Calculated properties

SiO2 on 4H-SiC(11-20), C atom (bonded to 1 H at 1.09 Å and 3 Si at 1.86 Å; bonded to the added H; 2.2 Å into the 4H-SiC from the interface) at a Si vacancy with added 2 H (charge -2; 2.2 Å into the 4H-SiC from the interface) in a stack by PBEsol ΔSCF on HSE06 geometries (remark: atoms' shifts narrowly missed their lab check; one small model of the interface) -> C 1s binding energy shift with respect to the average in the interior of defect-free 4H-SiC -1.08 eV, C 1s ΔBE (initial-state part, ref. mean BE inside 4H-SiC without the defect) -1.43 eV, C 1s CLS, final-state part (ref. mean line inside defect-free 4H-SiC) 0.35 eV